{"compound": "RuOCp adsorbed on Ru(10-11)", "method": "rev-vdW-DF2", "shortest Ru(adsorbate)–Ru(surface) bond length [Å]": 2.61, "shortest adsorbate-to-substrate O–Ru bond distance [Å]": 2.04, "longest ruthenium-carbon bond length in the adsorbate [Å]": 2.27, "longest C–C bond in the adsorbed species [Å]": 1.44, "d(Ru–O) in the adsorbate [Å]": 2.06}